DFT results

[ωB97X-D3(BJ)] gaseous NbOBr⁺, doublet, cation of: bromooxoniobium: charge on the Nb atom from Hirshfeld population analysis (HPA) = 1.22 e, charge on the O atom from Hirshfeld population analysis (HPA) = -0.24 e, charge on the Br atom from Hirshfeld population analysis (HPA) = 0.03 e, Hirshfeld spin on Nb = 1.00, Hirshfeld spin on O = -0.03, Hirshfeld spin on Br = 0.03